DFT results

1. Sr$_7$H$_{12}$At$_2$ (#174): r2SCAN shifted to the HSE06 gap + SOC refractive index at long wavelengths 2.04, electronic permittivity 4.17, refractive index at 589 nm 2.13, birefringence at long wavelengths 0.021, birefringence at 589 nm 0.032, Abbe number 17
2. Li2PbCeSe4 (P2/m): r2SCAN shifted to the HSE06 gap refractive index at long wavelengths 2.94, electronic permittivity 8.67, refractive index at 589 nm 3.14, birefringence at long wavelengths 0.274, birefringence at 589 nm 0.371, onset of direct absorption at 1 per μm 1.18 eV
3. ferroelectric LiTaO$_3$: r2SCAN shifted to the HSE06 gap refractive index at long wavelengths 2.08, electronic permittivity 4.32, refractive index at 589 nm 2.13, birefringence at long wavelengths 0.025, birefringence at 589 nm 0.026, Abbe number 32; vs experimental value: refractive index 2.1652 (single crystal, at 700 nm), electronic permittivity 4.497 (single crystal, in the basal plane, 300 K, polarized infrared reflectivity), size of the birefringence 0.006 (single crystal, at 589 nm)
4. BeSiAsP (#24): r2SCAN shifted to the HSE06 gap refractive index at long wavelengths 2.98, electronic permittivity 8.91, refractive index at 589 nm 3.23, birefringence at long wavelengths 0.010, birefringence at 589 nm 0.013, onset of direct absorption at 1 per μm 2.90 eV
5. PbGaSbO$_6$ (#163): r2SCAN shifted to the HSE06 gap refractive index at long wavelengths 2.21, electronic permittivity 4.90, refractive index at 589 nm 2.34, birefringence at long wavelengths 0.014, birefringence at 589 nm 0.179, onset of direct absorption at 1 per μm 1.55 eV
6. KLiP$_2$O$_6$ (#15): r2SCAN shifted to the HSE06 gap refractive index at long wavelengths 1.51, electronic permittivity 2.29, refractive index at 589 nm 1.52, birefringence at long wavelengths 0.013, birefringence at 589 nm 0.013, Abbe number 84
7. CuFeBr$_4$ (#82): r2SCAN+U+rVV10 shifted to the HSE06 gap refractive index at long wavelengths 2.24, electronic permittivity 5.03, refractive index at 589 nm 3.21, birefringence at long wavelengths 0.139, birefringence at 589 nm 0.592, onset of direct absorption at 1 per μm 2.12 eV
8. C$_{16}$H$_{11}$OCl (#1): r2SCAN+rVV10 shifted to the HSE06 gap refractive index at long wavelengths 1.95, electronic permittivity 3.79, refractive index at 589 nm 2.09, birefringence at long wavelengths 0.723, birefringence at 589 nm 0.966, onset of direct absorption at 1 per μm 3.02 eV
9. K$_2$SeBr$_2$F$_4$ (#139): r2SCAN shifted to the HSE06 gap refractive index at long wavelengths 2.03, electronic permittivity 4.14, refractive index at 589 nm 2.42, birefringence at long wavelengths 0.896, birefringence at 589 nm 1.689, onset of direct absorption at 1 per μm 2.64 eV
10. C3H6N6O (P21/c): r2SCAN+rVV10 shifted to the HSE06 gap refractive index at long wavelengths 1.70, electronic permittivity 2.90, refractive index at 589 nm 1.74, birefringence at long wavelengths 0.238, birefringence at 589 nm 0.268, Abbe number 27
11. Zr(IO$_3$)$_4$ (#85): r2SCAN+rVV10 shifted to the HSE06 gap refractive index at long wavelengths 2.05, electronic permittivity 4.19, refractive index at 589 nm 2.10, birefringence at long wavelengths 0.122, birefringence at 589 nm 0.135, Abbe number 27
12. C$_{10}$H$_8$O$_5$ (#2): r2SCAN+rVV10 shifted to the HSE06 gap refractive index at long wavelengths 1.78, electronic permittivity 3.17, refractive index at 589 nm 1.84, birefringence at long wavelengths 0.535, birefringence at 589 nm 0.607, Abbe number 17
13. BaPaMoO$_6$ (#163): r2SCAN shifted to the HSE06 gap refractive index at long wavelengths 2.10, electronic permittivity 4.43, refractive index at 589 nm 1.94, birefringence at long wavelengths 0.228, birefringence at 589 nm 0.352, onset of direct absorption at 1 per μm 1.64 eV
14. BaCoF$_5$ (#19): r2SCAN+U shifted to the HSE06 gap refractive index at long wavelengths 1.60, electronic permittivity 2.56, refractive index at 589 nm 1.62, birefringence at long wavelengths 0.035, birefringence at 589 nm 0.039, Abbe number 37
15. RbAgBr$_6$ (#2): r2SCAN+rVV10 shifted to the HSE06 gap refractive index at long wavelengths 2.23, electronic permittivity 4.98, refractive index at 589 nm 2.68, birefringence at long wavelengths 1.291, birefringence at 589 nm 2.107, onset of direct absorption at 1 per μm 2.18 eV
16. Tl$_2$CaSnO$_6$ (#146): r2SCAN shifted to the HSE06 gap refractive index at long wavelengths 2.21, electronic permittivity 4.89, refractive index at 589 nm 2.41, birefringence at long wavelengths 0.088, birefringence at 589 nm 0.067, onset of direct absorption at 1 per μm 2.31 eV